Simulation summary

According to r2SCAN ΔSCF on r2SCAN+rVV10 geometries, an O atom (in C9H24HfN3O3; bonded to O and C, and to Hf of the surface) of the adsorbed product of the step O-Hf(NEtMe)3* + O3 → O-Hf(NEtMe)2(NMeCHMe-OOOH)* (earlier: Hf(NEtMe)4 binds at O-H and loses NEtMe as HNEtMe) on hydroxylated monoclinic HfO2(-111), with 2.3 terminal OH and 2.3 bridging OH per nm² (coverage 0.76 per nm²) (remark: not checked against measurements; the product may have lower forms) has an initial-state component of the O 1s binding-energy shift with respect to O bonded to one other O in the free O₃ molecule of -0.61 eV.
According to r2SCAN ΔSCF on r2SCAN+rVV10 geometries, a surface O atom (bonded to H and Si, and to Zr of the adsorbate; level with the adsorbate-free surface's top heavy atom) beside the adsorbed product of the step O-Zr(C5H5)(NMe2)2* + H → O-Zr(C5H5)(NMe2)* + HNMe2 (earlier: ZrCp(NMe2)3 binds at O-H and loses NMe2 as HNMe2) on silanol-terminated SiO₂ (α-cristobalite, (101) face) with 4.9 single ≡Si–OH sites per nm² (surface coverage 0.61 nm⁻²) (remark: its lab check passed, but had no case like this; the product may have lower forms) has an initial-state O 1s chemical shift referenced to the substrate signal of 1.24 eV.
According to r2SCAN ΔSCF on r2SCAN+rVV10 geometries, an O atom (bonded to Mo; one of 2 alike) of intact adsorbed MoO2Cl2 on Si(100)-(2×1):H,OH with one of each on every dimer and all OH along the same edge of the row (surface coverage 0.85 nm⁻²) (remark: not checked against measurements; at best metastable, as a reacted form is lower) has an O 1s initial-state shift vs. Mo-bound O in MoO₂Cl₂(g) of -0.62 eV.